First-principles data

We ran DFT (PBEsol) on Ge substituting for Si (Ge_{Si}) in Ag2S4SiZn (space group Pmn21, No. 31) (substitution level 1/4) and found that its substitutional energy is 0.96 eV.
We ran hybrid DFT (HSE06) on Ru substituting for Ti (Ru_{Ti}) in hexagonal titanium diboride (substitution level 1/8) and found that its substitutional energy is 3.78 eV.
We ran DFT (PBEsol) on Cs substituting for K (Cs_{K}) in Cl6K2LiSc (space group I4/m, No. 87) (substitution level 1/10) and found that its substitutional energy is -0.17 eV.
We ran SevenNet-l3i5 (machine-learned potential) on In substituting for Ti in Ti2Pd3 (space group C2/m) (1 in 12) and found that its substitutional energy is 0.16 eV.